DFT results

hexagonal Zr2FeIn3 (P6_3/mmc)
functional: DFT (r2SCAN)
remark: not the ground state
mean density of states in a window of roughly ±0.4 eV centred on EF: 0.582 states/eV per atom
spin polarisation of the electronic states near the Fermi level: -37.49 %

trigonal TaTi5C4 (P3m1)
functional: DFT (r2SCAN)
mean density of states in a window of roughly ±0.2 eV centred on EF: 0.338 states/eV per atom
spin polarisation of the electronic states near the Fermi level: 10.62 %
largest on-site spin moment: 0.292 μB

orthorhombic Ga3AlP2As2 (Fmm2), +1.5% equibiaxial strain in (100)
functional: GFN1-xTB (tight binding)
V/N: 23 A^3/atom

orthorhombic W3MoN4 (Fmm2)
functional: mBEEF
mean density of states in a window of roughly ±0.4 eV centred on EF: 0.509 states/eV per atom

Ag2CoSnS4 (I-42m)
functional: DFT-LDA
remark: doubtful: it includes the strain energy of another functional's geometry
formation enthalpy: -0.2 eV atom⁻¹

cubic ZrPd7 (Fm-3m), P = 3 GPa
functional: DFT (r2SCAN)
unit-cell edge length a: 7.879 Å
D_calc: 11.35 g cm⁻³
average distance from each atom to its closest neighbor: 2.786 Å
mean distance d_avg of the 12 nearest atoms from the Zr site: 2.786 Å

trigonal ZnHgSSe (P3m1)
functional: rMGGAC
calculated band gap: 1.4 eV

tetragonal scandium digermanate (P4_32_12)
functional: vdW-DF-cx
calculated band gap: 4.1 eV

TaNb2WCo8 (P3m1)
functional: MACE-MPA-0 (machine-learned potential)
G_VRH: 75.57 GPa
Young's modulus (Voigt–Reuss–Hill average): 203.8 GPa
second-order elastic constant C11: 344.2 GPa
second-order elastic constant C12: 174.2 GPa
second-order elastic constant C13: 167.7 GPa
second-order elastic constant C33: 315.0 GPa

HfAg3 (P4/nmm), on the lattice of TiAg3
functional: DFT (r2SCAN)
calculated band gap: 0.0 eV

monoclinic Hf2Se3 (C2/m)
functional: DFT (PBEsol)
formation enthalpy: -1.3 eV atom⁻¹

MoCrIr6 (P4/mmm), -4.5% uniaxial strain along [100], other dimensions held
functional: DFT (PBEsol)
calculated band gap: 0.0 eV

rhombohedral La2SnBr2 (R-3m)
functional: r2SCAN+rVV10
electron effective mass m*: 0.37 m0

BaC2 (C2/m)
functional: GW (G0W0@PBE)
calculated direct band gap: 4.570 eV

orthorhombic Sr3VN3 (Cmcm)
functional: DD-PBE0
calculated direct band gap: 2.058 eV

hexagonal chromium titanium aluminium carbide (P6_3/mmc)
functional: DFT (r2SCAN)
mean density of states in a window of roughly ±0.4 eV centred on EF: 0.471 states/eV per atom
spin polarisation of the electronic states near the Fermi level: 40.20 %
G_VRH: 117.1 GPa
Young's modulus (Voigt–Reuss–Hill average): 280.9 GPa
second-order elastic constant C11: 310.5 GPa
second-order elastic constant C12: 75.28 GPa
experiment: shear modulus 133 GPa (ceramic), Young's modulus 315 GPa (ceramic)

monoclinic Rb2Pb3Te5 (C2/m), fixed Rb2Ge3Te5 cell
functional: DFT (r2SCAN)
ΘD (elastic): 106.8 K

tetragonal Ba2AgSbO6 (I4/m), uniaxial strain ε = +1.2% along [001]
functional: SevenNet-0+D3(BJ) (machine-learned potential)
energy relative to the unstrained structure: 0.516 meV/atom
σ_uniaxial (tensile > 0): 0.904 GPa

trigonal Pt5SSe8Te (P3m1), +2.25% biaxial strain in (0001), no Poisson relaxation
functional: r2SCAN+D3(BJ)
mean density of states in a window of roughly ±0.4 eV centred on EF: 0.254 states/eV per atom
energy relative to the unstrained structure: 14.91 meV/atom
mean in-plane stress σ∥ (positive = tensile): 4.843 GPa

hexagonal HfSSe (P6_3mc), uniaxial strain ε = -0.75% along [1-100]
functional: DD-RSH-CAM
calculated band gap: 1.4 eV

cubic ScIrCoSi (F-43m)
functional: RPA@PBEsol
remark: doubtful: it includes the strain energy of another functional's geometry
formation enthalpy: -0.6 eV atom⁻¹

MnInF6 (R-3m)
functional: HISS
magnetic moment per atom: 0.2 Bohr magnetons per atom

rhombohedral InGa6Sb7 (R3)
functional: DFT (r2SCAN)
V/N: 30 A^3/atom

monoclinic Nb3VS10 (Pm)
functional: AK13
hole effective mass mh* harmonically averaged over directions: 0.562 m0

monoclinic Pt3Se4Te2 (Cm), P = 4.5 GPa
functional: DFT-LDA
mean density of states in a window of roughly ±0.2 eV centred on EF: 0.337 states/eV per atom

Co4Fe3Ni (P-4m2), at 3 GPa
functional: DFT (PBEsol)
remark: doubtful
magnetocrystalline anisotropy energy E_MCA (positive favors an easy axis): -0.030 meV/atom
magnetocrystalline anisotropy energy per unit volume (positive values favor an easy axis): -0.456 MJ/m³

monoclinic Ba4Zn2PNAs2 (Pm), -1.5% equibiaxial strain in (001)
functional: DFT (r2SCAN)
calculated direct band gap: 0.693 eV

tetragonal Sn2SiPTe2 (P-4m2)
functional: rVV10
V/N: 27 A^3/atom

hexagonal CrPtAl (P6_3/mmc)
functional: DFT (r2SCAN)
remark: not the ground state
bulk modulus B0: 153 GPa

orthorhombic BaAg2SiSe2Te2 (Fmm2), uniaxial strain ε = +2% along [001]
functional: DFT (r2SCAN)
energy relative to the unstrained structure: 0.782 meV/atom
σ_uniaxial (tensile > 0): 0.447 GPa

Fe7InN2 (P4/mmm)
functional: DFT (PBEsol)
formation enthalpy: -0.1 eV atom⁻¹

Hf2FeIn (P4/mmm)
functional: SG4
bulk modulus B0: 128 GPa